Computed values

We ran harmonic transition-state theory on RPBE//rev-vdW-DF2 on SiClI₂* → SiI₂* + Cl* on the Si-terminated Mo₃Si(110) surface and found that its log10 k_f(200 °C) in s⁻¹ is 6.1, its log10 k_f(300 °C) in s⁻¹ is 7.3, its log10 k_f(400 °C) in s⁻¹ is 8.1 and its log10 of the reverse rate constant in s⁻¹ at 300 °C, per site at unit coverages is 10.3.